Simulation summary

Compound, Space group, Method, Result
Ag2CdSiSeS3, Cm, DFT-r2SCAN, F_vib including zero-point energy at 50 K 34 meV atom⁻¹; F_vib including zero-point energy at 100 K 28 meV atom⁻¹; F_vib including zero-point energy at 200 K 4 meV atom⁻¹; F_vib including zero-point energy at 298 K -29 meV atom⁻¹; F_vib including zero-point energy at 600 K -173 meV atom⁻¹; F_vib including zero-point energy at 1000 K -422 meV atom⁻¹
Na2Ca(SO4)2, C2/c, DFT-r2SCAN, highest polar LO phonon frequency 1222 1/cm